Computed values

## TiVO4 (Cmmm), (010) surface, 12.9 Å film
DFT (r2SCAN) results
net magnetization: 0.17 μB per atom

## titanium monosilicide (Cmmm), Nb_{Ti} center, +1.2% biaxial strain in the (100) plane, 1/16 doping
DFT (PBEsol) results
unit cell dimension a: 3.573 angstrom
lattice constant b: 4.176 angstrom
cell parameter along the c axis: 3.831 angstrom
average nearest-neighbor distance at the 12-coordinate dopant site: 2.756 angstrom
volumetric strain based on volume per atom: 0.074 %